Computed values

* MgSi(BO3)2 (No. 148): DFT-HSE06 theoretical band gap 7.87 eV